{"compound": "fluorite-type cobalt disilicide", "system": "shear strain of +2.25% between the [110] and [001] directions", "method": "PET-OMat-S (machine-learned potential)", "lowest optical phonon at the zone centre (negative if imaginary) [cm⁻¹]": 311.1}
{"compound": "Au₆PdMg", "space_group": "I4/mmm, tetragonal", "method": "r2SCAN", "lowest optical phonon at the zone centre (negative if imaginary) [cm⁻¹]": 46.35}
{"compound": "LiHg2AlSe4", "space_group": "I-4", "method": "PBEsol", "lowest optical phonon at the zone centre (negative if imaginary) [cm⁻¹]": 28.49}
{"compound": "LuSbCl₆", "space_group": "C2, monoclinic", "method": "MACE-MPA-0+D3(BJ) (machine-learned potential)", "lowest optical phonon at the zone centre (negative if imaginary) [cm⁻¹]": 40.48}